DFT results

- orthorhombic Al3Cu2CoZrHf2 (space group Amm2, no. 38), (110) surface plane, 3.7 Å thick film: PBEsol+DMFT largest long-lived d-shell local moment in the paramagnetic state 0.072 Bohr magnetons, highest instantaneous on-site magnetic moment of the d electrons 1.418 Bohr magnetons
- trigonal Pd2Pt7 (space group P-31m, no. 162): PBEsol+DMFT largest long-lived d-shell local moment in the paramagnetic state 0.094 Bohr magnetons, highest instantaneous on-site magnetic moment of the d electrons 0.769 Bohr magnetons, mass enhancement m*/m 1.033
- orthorhombic FeCu2GeSe4 (space group Fmm2, no. 42), Cu-site Ni, 1/8 substitution: PBEsol+DMFT largest long-lived d-shell local moment in the paramagnetic state 2.978 Bohr magnetons, highest instantaneous on-site magnetic moment of the d electrons 3.092 Bohr magnetons
- trigonal AgCo (space group P3m1, no. 156), (11-20) surface plane, 4.0 Å thick film: PBEsol+DMFT largest long-lived d-shell local moment in the paramagnetic state 1.680 Bohr magnetons, highest instantaneous on-site magnetic moment of the d electrons 1.892 Bohr magnetons, mass enhancement m*/m 6.597
- orthorhombic W2Nb (space group Cmmm, no. 65): PBEsol+DMFT largest long-lived d-shell local moment in the paramagnetic state 0.034 Bohr magnetons, highest instantaneous on-site magnetic moment of the d electrons 1.703 Bohr magnetons, mass enhancement m*/m 1.027
- FeCo4 (space group I4/m), (110) surface, 4.4 Å film: PBEsol+DMFT largest long-lived d-shell local moment in the paramagnetic state 1.917 Bohr magnetons, highest instantaneous on-site magnetic moment of the d electrons 2.398 Bohr magnetons
- rhombohedral Ti2Ta5C7 (space group R-3m, no. 166): PBEsol+DMFT largest long-lived d-shell local moment in the paramagnetic state 0.049 Bohr magnetons, highest instantaneous on-site magnetic moment of the d electrons 1.496 Bohr magnetons
- tetragonal Cu8Ti (space group I4/mmm, no. 139): PBEsol+DMFT largest long-lived d-shell local moment in the paramagnetic state 0.400 Bohr magnetons, highest instantaneous on-site magnetic moment of the d electrons 1.693 Bohr magnetons, mass enhancement m*/m 1.164
- tetragonal AgCrY2C (space group P4/mmm, no. 123), Ag-site Mg, 1/6 substitution: PBEsol+DMFT largest long-lived d-shell local moment in the paramagnetic state 2.549 Bohr magnetons, highest instantaneous on-site magnetic moment of the d electrons 3.000 Bohr magnetons
- hexagonal TiHfGe (space group P-62m, no. 189): PBEsol+DMFT largest long-lived d-shell local moment in the paramagnetic state 0.118 Bohr magnetons, highest instantaneous on-site magnetic moment of the d electrons 1.633 Bohr magnetons, mass enhancement m*/m 1.113
- Y2FeIr4P3 (space group P-4m2): PBEsol+DMFT largest long-lived d-shell local moment in the paramagnetic state 2.191 Bohr magnetons, highest instantaneous on-site magnetic moment of the d electrons 2.503 Bohr magnetons
- orthorhombic FeSc3C3 (space group Cmcm, no. 63), Fe-site Mo, 1/4 substitution: PBEsol+DMFT largest long-lived d-shell local moment in the paramagnetic state 0.594 Bohr magnetons, highest instantaneous on-site magnetic moment of the d electrons 1.807 Bohr magnetons